Simulation summary

At the PBE+D3 level, a neutral Al vacancy (next to 1 As and 3 P) in Al2PAs (R3m) (28-atom cell, from the pure elements) (remark: doubtful: it includes the strain energy of another functional's geometry) shows a formation energy of 4.97 eV. At the PBEsol level, Ta$_3$NbBi$_4$ (#5) shows a theoretical band gap of 0.00 eV. According to PBE, F$_\text{O}$ in SrCu$_2$O$_2$ (#141) (12.5% F-doped) has a net spin moment of the cell of 0.931 μB and a largest spin moment on one atom of 0.130 μB. At the rVV10 level, the (100) surface of FeB-type HfSi (Pnma) (10.2 Å film) shows a work function of 3.19 eV. At the r2SCAN level, Al$_\text{Si}$ (site 3 of 3) in Sn$_2$Ge$_3$Si$_3$ (#156) (16.7% Al-doped) shows a lattice constant a of 4.086 Å, a lattice constant c of 13.71 Å, a mean distance from the doped site to its 4 nearest neighbours of 2.611 Å and a change in volume per atom of 0.833 %. At the r2SCAN level, P substituting for Te (site 2 of 2) in Cd6SSe3Te2 (P3m1) (1 in 6) (remark: doubtful) shows a net spin moment of the cell of 0.321 μB and a largest spin moment on one atom of 0.041 μB. According to PBEsol, the (0 0 1) face of rock-salt indium(III) nitride (#225) (d$_{slab}$ = 11.6 Å) has a work function of 4.32 eV. According to PBEsol, Ta$_\text{Mo}$ in WMo$_2$ (#139) (1 in every 18 substituted) has a lattice constant a of 3.143 Å, a lattice constant c of 9.438 Å, a mean distance from the doped site to its 8 nearest neighbours of 2.742 Å and a change in volume per atom of 0.506 %.